According to r2SCAN on HSE06 geometries, the Al-In pair (Al_Hf–In_Hf) in monoclinic hafnium oxide (space group P21/c) (charge -1, spin 1/2, about C1 symmetry, nucleus: Hf with 7 O at 2.03 to 2.28 Å, 3.68 Å from the atom with the most spin) (remark: this charge is never the stable one) has a net spin on the atom (in its Voronoi cell) of 0.000 electrons.
At the DFT-HSE06 level, a Cr atom occupying a Ga lattice site (Cr_Ga) in gallium arsenide (charge 0, spin 3/2, about C3v symmetry, nucleus: Ga with 4 As at 2.44 to 2.46 Å, 3.97 Å from the atom with the most spin, mean of 3 alike) shows a net spin on the atom (in its Voronoi cell) of 0.003 electrons, a net s spin on the atom (in its PAW sphere) of 0.003 electrons and a net p spin on the atom (in its PAW sphere) of -0.003 electrons.
At the DD-PBE0 on HSE06 geometries level, Ag on Si's site in zinc-blende SiGe (space group F-43m) (an ordered alloy, charge -2, spin 1/2, about C1 symmetry, nucleus: Si with 4 Ge at 2.39 to 2.41 Å, 6.06 Å from the atom with the most spin) shows a net spin on the atom (in its Voronoi cell) of 0.028 electrons.
According to DFT-HSE06, the La-N pair (La_Zr–N_O) in zircon-type ZrSiO4 (charge +1, spin 1/2, about C1 symmetry, nucleus: La with 7 O at 2.29 to 2.47 Å and 1 N at 2.64 Å, part of the defect, 2.64 Å from the atom with the most spin) (remark: a lower, rearranged state exists) has a net spin on the atom (in its Voronoi cell) of 0.016 electrons, a net s spin on the atom (in its PAW sphere) of 0.002 electrons, a net p spin on the atom (in its PAW sphere) of 0.009 electrons, a net d spin on the atom (in its PAW sphere) of 0.002 electrons and a net f spin on the atom (in its PAW sphere) of 0.002 electrons.